First-principles data

With r²SCAN, we obtain for NiAlAs (F-43m) a density of electronic states g(E) within roughly 0.2 eV on either side of the Fermi level of 0.207 states/eV per atom and a mean magnitude of the group velocity on the Fermi surface of 5.729 10⁵ m/s. With r²SCAN, we obtain for MgLaCu2Al (I-4m2) a density of electronic states g(E) within roughly 0.2 eV on either side of the Fermi level of 0.800 states/eV per atom.